1. anti-NiAs-type niobium nitride: DFT (PBEsol) ΘD (elastic) 753.5 K [experiment: NbN (phase not stated): Debye temperature = 309 K]
2. TiAg2Sb (P4/mmm): HSE06 hybrid DFT ΘD (elastic) 273.9 K
3. Fe3 V1 (Pm-3m): DFT (PBEsol) (remark: doubtful) ΘD (elastic) 544.5 K
4. Be1 Ge2 N4 Zn1 (I-4): DFT (PBEsol) ΘD (elastic) 697.2 K
5. Lu1 Na1 Te2 (P-3m1): BEEF-vdW ΘD (elastic) 188.0 K
6. Cd1 Mg4 S1 Se4 (Imm2): DFT (PBEsol) ΘD (elastic) 235.6 K
7. Ag1 Li1 Mg1 Se4 Ti1 (I-4): vdW-DF ΘD (elastic) 183.6 K
8. Ag1 Cu2 Pt1 (P-6m2): r2SCAN meta-GGA ΘD (elastic) 291.6 K
9. Li2 O4 Pt1 Rb2 (C2/m): DFT (PBEsol) ΘD (elastic) 355.1 K
10. NbPdGa (I4mm): DFT (PBEsol) ΘD (elastic) 377.1 K
11. Ge1 La2 Zn1 (Fm-3m): DFT (PBEsol) ΘD (elastic) 221.3 K
12. Cs1 I2 Rb1 S6 (Pm): DFT (PBEsol) ΘD (elastic) 166.2 K
13. Hf2 Rh1 Ru1 (P4/mmm): DFT (PBEsol) ΘD (elastic) 279.1 K
14. Al1 Y1 Zn2 (R-3m): DFT (PBEsol) ΘD (elastic) 342.4 K
15. Ca6 Se1 Te5 (C2/m): DFT (PBEsol) ΘD (elastic) 261.3 K
16. W5Pt (Cmmm): DFT (PBEsol) ΘD (elastic) 279.2 K
17. BaMgAg2 (R-3m): HSE06 hybrid DFT ΘD (elastic) 182.3 K
18. Cl1 Cs4 I4 Tl1 (I4): DFT (PBEsol) ΘD (elastic) 94.60 K
19. Mn1 Ta3 (P4/mmm): DFT (PBEsol) ΘD (elastic) 269.5 K
20. tetragonal barium tungstate, C2/c before relaxation: r2SCAN meta-GGA ΘD (elastic) 264.3 K
21. Ca1 Pb1 Sr2 Te4 (P2/m): BEEF-vdW ΘD (elastic) 195.5 K
22. La3Y3Hg3Mg2Al (Imm2): DFT (PBEsol) ΘD (elastic) 188.6 K
23. Cs2 N2 Se1 (R-3m): BEEF-vdW ΘD (elastic) 142.9 K
24. Ag4 Pd1 Pt4 (I4/mmm): MACE-MPA-0 (machine-learned potential) ΘD (elastic) 228.9 K